First-principles data

Within DFT-r2SCAN, an O atom (bonded to 1 In, 1 Ga and 1 Zn; 3.00 Å from the defect) at an O vacancy (charge +2; the missing O was bonded to 1 In, 1 Ga and 2 Zn; nearest metals In at 2.3 Å, Zn at 2.4 Å, Zn at 2.5 Å, Ga at 2.8 Å and Zn at 3.4 Å) in low-density non-crystalline InGaZnO4 (mass density 5.24 g/cm³) (remark: such values missed their lab check; a learned potential made the glass) is found to have a C_Q(¹⁷O) of 5.61 MHz and an EFG asymmetry parameter η of 0.51.